PET-MAD-S 1.6 (machine-learned potential) gives MoPd3Si3W2 [I4mm, tetragonal] (remark: doubtful: it relaxed to a cell whose proportions differ from the given one's by over 8%) a lowest optical-branch frequency at the BZ center (negative for an imaginary mode) of 62.80 cm-1.
DFT-PBEsol predicts that MoP2Zr [Imm2, orthorhombic] has a longest P–neighbour distance in the first coordination sphere of 2.616 Å.
DFT-PBE gives Co3NiSi4 [R3] (+2.4% uniaxial strain along [0001], other dimensions held) a mean density of states in a window of roughly ±0.2 eV centred on EF of 0.402 states/eV per atom.
GFN1-xTB (tight binding) gives Al5AsP4 [I-4, tetragonal] (on the lattice of Al5P4Sb) a lowest optical-branch frequency at the BZ center (negative for an imaginary mode) of 115.8 cm-1.
WC predicts that Ba2O6PbTi [Fm-3m, cubic] has a lowest optical-branch frequency at the BZ center (negative for an imaginary mode) of -55.80 cm-1.
DFT (LDA) gives F4MgZn [Cmmm, orthorhombic] a volume of 11.0 Å³/atom.
LCBOP (force field) predicts that rhombohedral graphite (carbon) [R-3m, rhombohedral] (started as R-3m (form 1)) (remark: doubtful: it includes the strain energy of another functional's geometry) has an energy relative to the diamond cubic phase of -23.82 meV per atom.
MACE-MPA-0 (machine-learned potential) predicts that AlCu4Ga3O8 [P-3m1, trigonal] has a lowest optical-branch frequency at the BZ center (negative for an imaginary mode) of 32.04 cm-1.
DFT-PBE gives hcp osmium (at 6 GPa) a basal-plane resistivity scaling figure of merit (ρ0λ) of 6.413 10⁻¹⁶ Ω m² and a ρλ along the c-axis of 4.345 10⁻¹⁶ Ω m².
DFT-PBE predicts that AlGaO3 [Cm, monoclinic] (-0.5% biaxial strain in the (001) plane) has a longest O–neighbour distance in the first coordination sphere of 2.105 Å and a (001) out-of-plane strain of 0.278 %.
DFT-r2SCAN predicts that N6Nb5Zr [Cmmm, orthorhombic] (at 3 GPa) has a lattice parameter a of 4.406 Å, a unit-cell parameter b of 13.34 Å, a c-axis lattice parameter of 4.436 Å, a ρ_calc of 8.146 g cm⁻³, a ⟨dNN⟩ of 2.182 Å and a min. N–1NN distance of 2.155 Å.
PET-OMat-S+D3(BJ) (machine-learned potential) gives InGa3O6 [Cm] (-3% uniaxial strain along [100]) a volume of 11.5 Å³/atom.